| Crystal | Space group | measured | Method | ΔHf [eV per atom] |
|---|---|---|---|---|
| RuTiO₄ | Cmmm, no. 65 | - | PBEsol | -2.1 |
| β-cristobalite-type GeO2 | I-42d | GeO2 (hexagonal, P3121): formation enthalpy = -551 kJ/mol (298 K) | r²SCAN | -1.7 |